Crystal; Symmetry; Method; Result
BeMg3SeTeS2; Cm; r²SCAN; "average bond length from Te to its 4 closest atoms 2.627 Å; average bond length from S to its 4 closest atoms 2.420 Å"
HgZn3SeTe2S; Pm; HSE06; "average bond length from Te to its 4 closest atoms 2.700 Å; average bond length from S to its 4 closest atoms 2.452 Å"
Ag2HgSnS2Te2; C2; r²SCAN; average bond length from Te to its 4 closest atoms 2.807 Å
Li2CdSnTeSe3; Cm; HSE06; "average bond length from Te to its 4 closest atoms 2.756 Å; average bond length from Se to its 4 closest atoms 2.582 Å"
Hg6S2Te3Se; P1; r²SCAN; average bond length from Te to its 4 closest atoms 2.829 Å
Li2CdSnTe3Se; Cm; HSE06; "average bond length from Te to its 4 closest atoms 2.775 Å; average bond length from Se to its 4 closest atoms 2.583 Å"
Mg2Cd2TeS3; Pm; r²SCAN; "average bond length from Te to its 4 closest atoms 2.844 Å; average bond length from S to its 4 closest atoms 2.519 Å"
Cd3Hg3Se2TeS3; Cm; r²SCAN; "average bond length from Te to its 4 closest atoms 2.792 Å; average bond length from S to its 4 closest atoms 2.582 Å"
Mg6TeS5; Cm; r²SCAN; "average bond length from Te to its 4 closest atoms 2.731 Å; average bond length from S to its 4 closest atoms 2.468 Å"
Mg2Cd2Te3S; Pm; r²SCAN; "average bond length from Te to its 4 closest atoms 2.829 Å; average bond length from S to its 4 closest atoms 2.543 Å"
Ag2Al2STe2Se; C2; HSE06; "average bond length from Te to its 4 closest atoms 2.691 Å; average bond length from Se to its 4 closest atoms 2.594 Å"
Ag2CdGeS2Te2; C2; HSE06; average bond length from Te to its 4 closest atoms 2.763 Å
Cd2Zn2STe2Se; Pm; HSE06; "average bond length from Te to its 4 closest atoms 2.711 Å; average bond length from Se to its 4 closest atoms 2.611 Å"
Ag2CdGeTe3Se; Cm; r²SCAN; "average bond length from Te to its 4 closest atoms 2.757 Å; average bond length from Se to its 4 closest atoms 2.603 Å"
Cd2Zn4TeSSe4; P1; GGA-PBEsol; average bond length from Te to its 4 closest atoms 2.639 Å
Zn3SeTe2; Cc; GGA-PBEsol; average bond length from Te to its 4 closest atoms 2.619 Å